When the reaction C6H5S* + H2O → PhSH + OH* at a full inhibitor layer of benzenethiol (bound by PhSH → C6H5S* + ½ H2; 2.0 per nm²) on clean W(110) (1.48 nm² supercell, gas pressure 10 Pa) is calculated with transition-state theory on rev-vdW-DF2//r2SCAN+rVV10 (remark: r2SCAN+rVV10 missed its lab check on layers' densities and losses; the loss may only thin the layer), the lg(r_net / s⁻¹) per site, competing pathways excluded, T = 150 °C is -31.6, the lg(r_net / s⁻¹) per site, competing pathways excluded, T = 250 °C is -24.0, the lg(r_net / s⁻¹) per site, competing pathways excluded, T = 350 °C is -18.9 and the lg(r_net / s⁻¹) per site, competing pathways excluded, T = 450 °C is -15.2.
We ran transition-state theory on HSE06-D3(BJ)//r2SCAN+rVV10 on the reaction Ru(cymene)(chd) → Ru(cymene)* + chd (Ru(cymene)(chd) = (1,3-cyclohexadiene)(p-cymene)ruthenium) on a-Al₂O₃ with a surface OH coverage of 7.2 per nm² (1.11 nm² supercell, gas pressure 10 Pa) (remark: r2SCAN+rVV10 missed its lab check on sticking probabilities; a lower path may exist; crowded by its periodic images; includes a surface proton's move; one patch of a glass that a learned potential made; other bonds change too; the adsorbed product is no minimum; the products lie above the transition state; the saddle may be that of another motion; the slab has a lower form) and found that its lg(r_net / s⁻¹) per site, competing pathways excluded, T = 150 °C is -25.0, its lg(r_net / s⁻¹) per site, competing pathways excluded, T = 250 °C is -18.7, its lg(r_net / s⁻¹) per site, competing pathways excluded, T = 350 °C is -15.2 and its lg(r_net / s⁻¹) per site, competing pathways excluded, T = 450 °C is -12.7.
When the reaction N-H* + Ru(EtCp)2 → N-Ru(EtCp)* + EtCpH (Ru(EtCp)2 = bis(ethylcyclopentadienyl)ruthenium) at a full inhibitor layer of (3-aminopropyl)triethoxysilane (bound by APTES → SiC9H22NO3* + H*; 1.7 per nm²) on amorphous Si3N4 with 4.3 NH2 and 4.3 NH per nm² (1.16 nm² cell, gas at 10 Pa) is calculated with transition-state theory on ωB97M-V//r2SCAN+rVV10 (remark: not checked against measurements; an unconfirmed saddle; its edge-sharing tetrahedra may be unusually reactive; one patch of a glass that a learned potential made; the reference layer relaxed to a lower form; the separated products may be too high; the slab has a lower form; with estimated vibrations), the lg(r_net / s⁻¹) per site, competing pathways excluded, T = 150 °C is -28.0, the lg(r_net / s⁻¹) per site, competing pathways excluded, T = 250 °C is -23.0 and the lg(r_net / s⁻¹) per site, competing pathways excluded, T = 350 °C is -19.5.
We ran transition-state theory on HSE06-D3(BJ)//r2SCAN+rVV10 on the reaction C8H11O3Si* + H* → C8H12O3Si at a full inhibitor layer of trimethoxy(phenyl)silane (bound by SiPh(OMe)3 + H* → SiC8H11O2* + CH4O; 2.5 per nm²) on amorphous HfO2 with 6.7 OH per nm² (1.19 nm² cell) (remark: r2SCAN+rVV10 missed its lab check on layers' densities and losses; an unconfirmed saddle; one patch of a glass that a learned potential made; the loss may only thin the layer; with estimated vibrations) and found that its lg(r_net / s⁻¹) per site, competing pathways excluded, T = 150 °C is -3.6, its lg(r_net / s⁻¹) per site, competing pathways excluded, T = 250 °C is 1.2, its lg(r_net / s⁻¹) per site, competing pathways excluded, T = 350 °C is 4.0 and its lg(r_net / s⁻¹) per site, competing pathways excluded, T = 450 °C is 5.3.